Calculations on O vacancy with 2 added F atoms near the amorphous HfO2/amorphous SiO2 interface (at a depth of 0.3 Å in amorphous HfO2 from interface 1) with r²SCAN (remark: one site in one model; a lower structure may be missing; not checked against measurements) yield a binding energy relative to 2 separated F interstitials 4.8 Å deep in amorphous SiO2 (positive for binding), with the Fermi level at the a-HfO2 VBM of 5.64 eV.